DFT results

Task: estimate the PET-OMat-S (machine-learned potential) result for Pb6S5Se in C2/m (+1.5% isotropic strain within the (100) plane).
Answer: volume 28.1 A^3/atom

Q: What does PET-OMat-S (machine-learned potential) give for zinc-blende BeS?
A: The volume is 14.5 A^3/atom.